First-principles data

Task: estimate the r2SCAN result for LaYCu₂Ga₂ (space group #164).
Answer: EFG Vzz (La) -6.95 ×10²¹ V/m², La quadrupolar asymmetry parameter ηQ 0.00, magnitude of e²qQ/h at the La site 34.6 MHz, highest pure quadrupole resonance frequency of lanthanum 7.41 MHz, EFG Vzz (Y) 2.29 ×10²¹ V/m² and Y quadrupolar asymmetry parameter ηQ 0.00

Q: What does r2SCAN+rVV10 give for 1T-VSeS (space group P3m1)?
A: The EFG Vzz (S) is -2.25 ×10²¹ V/m², the S quadrupolar asymmetry parameter ηQ is 0.00, the magnitude of e²qQ/h at the S site is 3.78 MHz and the highest pure quadrupole resonance frequency of sulfur is 1.89 MHz.

Task: estimate the r2SCAN result for Sc₂HfCo (space group #63).
Answer: EFG Vzz (Sc) -2.55 ×10²¹ V/m², Sc quadrupolar asymmetry parameter ηQ 0.04, magnitude of e²qQ/h at the Sc site 13.6 MHz, highest pure quadrupole resonance frequency of scandium 2.91 MHz, EFG Vzz (Hf) -14.6 ×10²¹ V/m² and Hf quadrupolar asymmetry parameter ηQ 0.53

Task: estimate the r2SCAN result for C40 CrSi₂.
Answer: EFG Vzz (Cr) -1.82 ×10²¹ V/m², Cr quadrupolar asymmetry parameter ηQ 0.21, magnitude of e²qQ/h at the Cr site 6.60 MHz, highest pure quadrupole resonance frequency of chromium 3.32 MHz, EFG Vzz (Si) -1.23 ×10²¹ V/m² and Si quadrupolar asymmetry parameter ηQ 0.57

Q: What does r2SCAN+rVV10 give for C18H20Ag2N8 (space group P-1)?
A: The EFG Vzz (Ag) is -34.5 ×10²¹ V/m² and the Ag quadrupolar asymmetry parameter ηQ is 0.06.

Task: estimate the r2SCAN+rVV10 result for K₂PdWS₄ (space group #70).
Answer: EFG Vzz (S) -4.21 ×10²¹ V/m², S quadrupolar asymmetry parameter ηQ 0.80, magnitude of e²qQ/h at the S site 7.06 MHz and highest pure quadrupole resonance frequency of sulfur 3.89 MHz

Task: estimate the r2SCAN result for LaCoGaN (space group #129).
Answer: EFG Vzz (N) -1.81 ×10²¹ V/m², N quadrupolar asymmetry parameter ηQ 0.00, magnitude of e²qQ/h at the N site 0.893 MHz and highest pure quadrupole resonance frequency of nitrogen 0.670 MHz

Q: What does r2SCAN+rVV10 give for K₅BaNbAs₄ (space group #9)?
A: The EFG Vzz (Ba) is -10.7 ×10²¹ V/m², the Ba quadrupolar asymmetry parameter ηQ is 0.24, the magnitude of e²qQ/h at the Ba site is 61.1 MHz, the highest pure quadrupole resonance frequency of barium is 30.9 MHz, the EFG Vzz (Nb) is -1.22 ×10²¹ V/m² and the Nb quadrupolar asymmetry parameter ηQ is 0.92.